Simulation summary

Calculations on Mo5Cr4 (I4/mmm) with optB86b-vdW yield an average DOS within approximately ±0.4 eV of the Fermi level of 0.829 states/eV per atom.
With r2SCAN, we obtain for Ta4Al2CN (P-3m1) an average DOS within approximately ±0.4 eV of the Fermi level of 0.285 states/eV per atom.
With HISS, we obtain for Sc5Bi4Te (I4/m) an average DOS within approximately ±0.4 eV of the Fermi level of 0.253 states/eV per atom.
With WC, we obtain for Cr3Al (Pm-3n) an average DOS within approximately ±0.4 eV of the Fermi level of 0.665 states/eV per atom.
With r2SCAN, we obtain for P substituting for Te (PTe) (site 4 of 4) in a sheet of ZrTiSe2Te2 (1 of 12 replaced) an average DOS within approximately ±0.4 eV of the Fermi level of 0.199 states/eV per atom.
Calculations on neutral Au on the Ca site (AuCa) in CaAu2GaGe (P4/nmm) (supercell of 30 atoms) with HISS yield an average DOS within approximately ±0.4 eV of the Fermi level of 0.337 states/eV per atom.
Calculations on 1T-TiSe2 (P-3m1) with HSE06 yield an average DOS within approximately ±0.4 eV of the Fermi level of 0.143 states/eV per atom.
Calculations on Ti substituting for Hf (11-fold site) in Hf2Ge (P-62m) (1 in 18) with OFR2 yield an average DOS within approximately ±0.4 eV of the Fermi level of 0.519 states/eV per atom.
With HSEsol, we obtain for La3Rh2AgIn3 (P31m) an average DOS within approximately ±0.4 eV of the Fermi level of 0.543 states/eV per atom.
With r2SCAN, we obtain for a neutral H interstitial in Nb3Ru (Fm-3m) (32-atom cell) an average DOS within approximately ±0.4 eV of the Fermi level of 0.547 states/eV per atom.
Calculations on ordered Hf0.5Ti0.5Te2 (Imma) with PBEsol yield an average DOS within approximately ±0.4 eV of the Fermi level of 0.431 states/eV per atom.
Calculations on neutral Ti on the Ta site (TiTa) in TiTaCo4Pt2 (Pmm2) (supercell of 32 atoms) with PBEsol yield an average DOS within approximately ±0.4 eV of the Fermi level of 0.836 states/eV per atom, a spin polarization near the Fermi level of -41.89 %, a net spin magnetisation per cell of 10.6 μB and a maximum local spin moment of 1.117 μB.
With r2SCAN+rVV10, we obtain for a neutral vacancy on the Ni sublattice (VNi) (13-fold site) in Ni5As2 (C2/c) (supercell of 28 atoms) an average DOS within approximately ±0.4 eV of the Fermi level of 0.635 states/eV per atom.
Calculations on S substituting for F (2-fold site) in PdAgF4 (C2/c) (1 in 16) with vdW-DF3-opt1 yield an average DOS within approximately ±0.4 eV of the Fermi level of 0.417 states/eV per atom.
With r2SCAN, we obtain for Mn3Fe8Si5 (Pm-3m) an average DOS within approximately ±0.4 eV of the Fermi level of 0.533 states/eV per atom, a spin polarization near the Fermi level of 91.18 % and a maximum local spin moment of 2.952 μB.
With HISS, we obtain for a neutral vacancy on the C sublattice (VC) (site 1 of 2) in ordered Ge0.5Si5.5C (Cm) (supercell of 28 atoms) (remark: doubtful: a label or description may not fit the structure that was computed) an average DOS within approximately ±0.4 eV of the Fermi level of 0.094 states/eV per atom.
Calculations on Nb substituting for Zr (NbZr) in Zr3O (P6322) (1 of 18 replaced) with HSE06 yield an average DOS within approximately ±0.4 eV of the Fermi level of 0.471 states/eV per atom.
Calculations on S substituting for Te (STe) (3-fold site) in Fe3Te4 (R-3) (1 of 16 replaced) with GAM yield an average DOS within approximately ±0.4 eV of the Fermi level of 0.832 states/eV per atom, a spin polarization near the Fermi level of -22.22 %, a net spin magnetisation per cell of 29.44 μB and a maximum local spin moment of 2.641 μB.
Calculations on Pd substituting for Cu in Cu2SiTe4 (P-42m) (1 in 8) with r2SCAN yield an average DOS within approximately ±0.4 eV of the Fermi level of 0.639 states/eV per atom.
With vdW-DF2, we obtain for Zn substituting for Ir (ZnIr) in A15 Nb3Ir (1 of 8 replaced) an average DOS within approximately ±0.4 eV of the Fermi level of 0.853 states/eV per atom.
Calculations on YSc2Pd4Zn (R-3m) with r2SCAN+SOC yield an average DOS within approximately ±0.4 eV of the Fermi level of 0.591 states/eV per atom.
With r2SCAN, we obtain for a neutral vacancy on the Ga sublattice (VGa) (8-fold site) in Hf3Cu6Ga5 (C2/m) (supercell of 28 atoms) an average DOS within approximately ±0.4 eV of the Fermi level of 0.400 states/eV per atom.
With r2SCAN, we obtain for ZrWTi3C5 (R3m) an average DOS within approximately ±0.4 eV of the Fermi level of 0.244 states/eV per atom.
With r2SCAN+SOC, we obtain for In substituting for Sb (InSb) (4-fold site) in LaCuPdSb2 (Cmme) (1 of 12 replaced) an average DOS within approximately ±0.4 eV of the Fermi level of 0.399 states/eV per atom.
With r2SCAN, we obtain for Ba6Au3Cu9Zn2As10 (P2) (far configuration) an average DOS within approximately ±0.4 eV of the Fermi level of 0.285 states/eV per atom.
Calculations on a neutral S vacancy in CaCu3S3 (R-3) (28-atom cell) with vdW-DF-C09 yield an average DOS within approximately ±0.4 eV of the Fermi level of 0.452 states/eV per atom.
Calculations on Au substituting for Pt (AuPt) in Ru5Pt4 (I4/mmm) (1 of 12 replaced) with PBEsol yield an average DOS within approximately ±0.4 eV of the Fermi level of 0.971 states/eV per atom.
Calculations on neutral Sn on the Ti site (SnTi) in Ti3SnH (Pm-3m) (supercell of 35 atoms) with r2SCAN+SOC yield an average DOS within approximately ±0.4 eV of the Fermi level of 0.814 states/eV per atom.
Calculations on SrLaY2Co (P2/m) with HISS yield an average DOS within approximately ±0.4 eV of the Fermi level of 0.852 states/eV per atom.
With r2SCAN+SOC, we obtain for Hf3Zr3Al2C2 (Cm) an average DOS within approximately ±0.4 eV of the Fermi level of 0.576 states/eV per atom.
With MS-PBEl, we obtain for LaUAs2 (P4/mmm) an average DOS within approximately ±0.4 eV of the Fermi level of 1.043 states/eV per atom, a spin polarization near the Fermi level of 75.85 %, a maximum local spin moment of 2.434 μB and a mixing enthalpy with respect to Fm-3m UAs and Fm-3m LaAs of 82.42 meV/atom.
Calculations on NbCo3NiAg (R3m) with AM05 yield an average DOS within approximately ±0.4 eV of the Fermi level of 1.140 states/eV per atom, a spin polarization near the Fermi level of -38.64 % and a maximum local spin moment of 0.772 μB.